Simulation summary

PBEsol run on orthorhombic Ag₂CoSc₆ in #38, Y dopant on a Sc site (Y_Sc) (site 2 of 4), 1 of 18 replaced (remark: doubtful: it relaxed to a cell whose proportions differ from the given one's by over 8%) finished: electronic density of states near the Fermi level (within about 0.4 eV) = 1.392 states/eV per atom